DFT results

We ran r2SCAN+rVV10 on Ho6MnBi2 in P-62m and found that its electron occupation of the 5d subshell per holmium atom is 2.1, its normalized first moment of the occupied Ho 5d projected density of states about E_F is -1.79 eV, its electron occupation of the 3d subshell per manganese atom is 5.5, its normalized first moment of the occupied Mn 3d projected density of states about E_F is -3.04 eV, its electron occupation of the 6s subshell per bismuth atom is 1.6 and its normalized first moment of the occupied Bi 6s projected density of states about E_F is -11.62 eV.
We ran DFT (r2SCAN) on YRhSn in Pnma and found that its electron occupation of the 5p subshell per tin atom is 2.8 and its normalized first moment of the occupied Sn 5p projected density of states about E_F is -3.02 eV.
We ran DFT (r2SCAN) on MgCo4P2 in P4_2/mnm and found that its electron occupation of the 3d subshell per cobalt atom is 7.9, its normalized first moment of the occupied Co 3d projected density of states about E_F is -2.04 eV, its electron occupation of the 3p subshell per phosphorus atom is 3.9 and its normalized first moment of the occupied P 3p projected density of states about E_F is -5.34 eV.
When NaScVF6 in P4_2nm is calculated with r2SCAN+U, the electron occupation of the 3d subshell per scandium atom is 1.0, the normalized first moment of the occupied Sc 3d projected density of states about the VBM is -6.91 eV, the electron occupation of the 3d subshell per vanadium atom is 3.4, the normalized first moment of the occupied V 3d projected density of states about the VBM is -0.69 eV, the electron occupation of the 2p subshell per fluorine atom is 5.7 and the normalized first moment of the occupied F 2p projected density of states about the VBM is -6.22 eV.
When Y2Mo3Ge4 in Pnma is calculated with DFT (r2SCAN), the electron occupation of the 4d subshell per yttrium atom is 2.2, the normalized first moment of the occupied Y 4d projected density of states about E_F is -2.98 eV, the electron occupation of the 4d subshell per molybdenum atom is 5.4, the normalized first moment of the occupied Mo 4d projected density of states about E_F is -2.47 eV, the electron occupation of the 4s subshell per germanium atom is 1.3 and the normalized first moment of the occupied Ge 4s projected density of states about E_F is -9.48 eV.
We ran DFT (r2SCAN) on ZrMn2Al10 in Cmcm and found that its electron occupation of the 4d subshell per zirconium atom is 3.1, its normalized first moment of the occupied Zr 4d projected density of states about E_F is -2.18 eV, its electron occupation of the 3d subshell per manganese atom is 6.1, its normalized first moment of the occupied Mn 3d projected density of states about E_F is -2.09 eV, its electron occupation of the 3p subshell per aluminum atom is 2.2 and its normalized first moment of the occupied Al 3p projected density of states about E_F is -4.12 eV.
We ran DFT (r2SCAN) on BaPdCuAl in R3m and found that its electron occupation of the 5p subshell per barium atom is 6.0, its normalized first moment of the occupied Ba 5p projected density of states about E_F is -14.04 eV, its electron occupation of the 4d subshell per palladium atom is 9.5, its normalized first moment of the occupied Pd 4d projected density of states about E_F is -3.37 eV, its electron occupation of the 3d subshell per copper atom is 9.8 and its normalized first moment of the occupied Cu 3d projected density of states about E_F is -3.07 eV.
We ran DFT (r2SCAN) on FeSi-type RhSn and found that its electron occupation of the 4d subshell per rhodium atom is 8.5, its normalized first moment of the occupied Rh 4d projected density of states about E_F is -2.47 eV, its electron occupation of the 5s subshell per tin atom is 1.3, its normalized first moment of the occupied Sn 5s projected density of states about E_F is -8.19 eV, its electron occupation of the 5p subshell per tin atom is 2.5 and its normalized first moment of the occupied Sn 5p projected density of states about E_F is -4.16 eV.
When MgHfZrCu in P4mm is calculated with DFT (r2SCAN), the electron occupation of the 5d subshell per hafnium atom is 3.1, the normalized first moment of the occupied Hf 5d projected density of states about E_F is -1.97 eV, the electron occupation of the 4d subshell per zirconium atom is 3.2, the normalized first moment of the occupied Zr 4d projected density of states about E_F is -1.42 eV, the electron occupation of the 3d subshell per copper atom is 9.7 and the normalized first moment of the occupied Cu 3d projected density of states about E_F is -3.42 eV.
When Mg3Ga12Sn in P4/mmm is calculated with DFT (r2SCAN), the electron occupation of the 5p subshell per tin atom is 2.2 and the normalized first moment of the occupied Sn 5p projected density of states about E_F is -3.89 eV.
We ran r2SCAN+rVV10 on Ba8Sb3AsBr4 in R-3m and found that its electron occupation of the 5p subshell per barium atom is 6.0, its normalized first moment of the occupied Ba 5p projected density of states about the VBM is -13.27 eV, its electron occupation of the 5s subshell per antimony atom is 1.8, its normalized first moment of the occupied Sb 5s projected density of states about the VBM is -7.31 eV, its electron occupation of the 5p subshell per antimony atom is 5.0 and its normalized first moment of the occupied Sb 5p projected density of states about the VBM is -0.49 eV.
When Rb4LiCd3F12 in Im-3m is calculated with DFT (r2SCAN), the electron occupation of the 4p subshell per rubidium atom is 6.0, the normalized first moment of the occupied Rb 4p projected density of states about E_F is -7.66 eV, the electron occupation of the 4d subshell per cadmium atom is 9.9, the normalized first moment of the occupied Cd 4d projected density of states about E_F is -5.39 eV, the electron occupation of the 2p subshell per fluorine atom is 5.8 and the normalized first moment of the occupied F 2p projected density of states about E_F is -1.76 eV.